{"compound": "VSnS4", "system": "sheet", "method": "DFT (PBEsol)", "mean distance to the nearest neighbour [Å]": 2.402, "height between the outermost atoms [Å]": 2.872, "lattice constant a [Å]": 3.408, "lattice constant b [Å]": 6.213, "mean distance from the S site to its 3 nearest neighbours [Å]": 2.467}
{"compound": "Co4B3", "space_group": "C2/c", "system": "+3% uniaxial strain along [010], other dimensions held", "method": "DFT (PBEsol)", "mean distance to the nearest neighbour [Å]": 1.958, "shortest distance from B to its first shell of neighbours [Å]": 1.864, "longest distance from B to its first shell of neighbours [Å]": 2.385}
{"compound": "Al4As3Sb", "space_group": "R3m", "system": "+2% (0001) biaxial strain, out-of-plane dimension fixed", "method": "DFT (PBE)", "mean distance to the nearest neighbour [Å]": 2.526, "shortest distance from Sb to its first shell of neighbours [Å]": 2.641, "longest distance from Sb to its first shell of neighbours [Å]": 2.703}
{"compound": "LuO3Sc", "space_group": "P3m1", "system": "uniaxial [1-100] strain of -3%, laterally clamped", "method": "DFT (PBEsol)", "mean distance to the nearest neighbour [Å]": 2.112, "shortest distance from Sc to its first shell of neighbours [Å]": 2.019, "longest distance from Sc to its first shell of neighbours [Å]": 2.107}